First-principles data

## monoclinic Ir3 Rh2 S8 [C2/m, #12]
r2SCAN results
interband ε_2 averaged over 800–2500 nm: 17

## orthorhombic Cu1 Pt2 [Cmcm, #63]
r2SCAN results
interband ε_2 averaged over 800–2500 nm: 67

## VRhAl5 [P4/mmm]
r2SCAN results
interband ε_2 averaged over 800–2500 nm: 22

## Rh3IrIn4 [P4/mmm]
r2SCAN results
interband ε_2 averaged over 800–2500 nm: 17

## SrTiPt2Al [I-4m2]
r2SCAN results
interband ε_2 averaged over 800–2500 nm: 25

## tetragonal Tc1 Zn2 Zr3 [P4/mmm, #123]
r2SCAN results
interband ε_2 averaged over 800–2500 nm: 27

## tetragonal Ba1 Ge1 Pt1 Sn2 [I4mm, #107]
r2SCAN results
interband ε_2 averaged over 800–2500 nm: 33

## hexagonal Al9 Rh1 Sr1 [P63/mmc, #194]
r2SCAN results
interband ε_2 averaged over 800–2500 nm: 48

## SmPt3B [P4mm]
r2SCAN results
interband ε_2 averaged over 800–2500 nm: 29

## ZrNb3In2C2 [P3m1]
r2SCAN results
interband ε_2 averaged over 800–2500 nm: 29

## rhombohedral C2 Mo1 Ti1 [R-3m, #166]
r2SCAN results
interband ε_2 averaged over 800–2500 nm: 38

## monoclinic In2 Sc3 Te6 [C2/m, #12]
r2SCAN+rVV10 results
interband ε_2 averaged over 800–2500 nm: 3.5